Compound & Symmetry & Case & Method & Remark & Calculated energy band gap [eV] & observed \\
\hline
ordered HfS$_{1.5}$Se$_{0.5}$ & - & two-dimensional crystal & GW (G₀W₀@PBEsol) & - & 2.2 & - \\
Pb3MgS4 & Pmn21 & - & vdW-DF-cx & - & 0.9 & - \\
Ga$_2$CS & I$\bar{4}$2d, #122 & in the unit cell of Al$_2$CS & MS2 & - & 1.9 & - \\
tantalum selenide TaSe$_5$ & Cmcm, #63 & at 1.5 gigapascals & HISS & - & 0.0 & - \\
strontium rhodium phosphide SrRh$_4$P$_3$ & P4/mmm, #123 & - & PBEsol & - & 0.0 & - \\
Pb$_2$CdSSe$_2$ & I4mm, #107 & - & LDA & - & 0.0 & - \\
gallium vanadium oxide GaVO$_4$ & Cmcm, #63 & ε = +1.5% along [100], all other strain components zero & HSE06 & - & 4.7 & - \\
strontium copper oxide SrCu$_2$O$_2$ & I4$_1$/amd, #141 & - & evGW0@r2SCAN & - & 2.7 & band gap = 3.3 eV (tetragonal, direct) \\
ErPSe$_4$ & I4$_1$/amd, #141 & - & HSE06 & doubtful & 0.3 & - \\
Ba$_2$BiSb$_3$O$_8$ & Cm, #8 & - & MS-PBEl & - & 3.3 & - \\
ordered Hf$_{0.25}$Zr$_{0.5}$Ti$_{0.25}$O$_2$ & I4/mmm, #139 & - & evGW0@r2SCAN & - & 3.5 & - \\
CaBi2O6 & P-31m & +1% biaxial strain in the (10-10) plane, other dimensions held & r2SCAN & - & 1.5 & - \\
magnesium mercury beryllium selenide MgHg$_2$Be$_2$Se$_5$ & I$\bar{4}$m2, #119 & - & HSE06 & - & 1.7 & - \\
CsPo & Pbam & - & optB88-vdW & - & 0.7 & - \\
potassium cadmium germanide K$_2$CdGe & Cmcm, #63 & in the unit cell of K$_2$CdSn & HSE06 & - & 0.3 & - \\
Mo3Te4 & R-3 & -1% uniaxial strain along [0001] & r2SCAN & - & 0.0 & unstrained Mo3Te4 (hR15, R-3): band gap = 0 eV (a metal, no gap) \\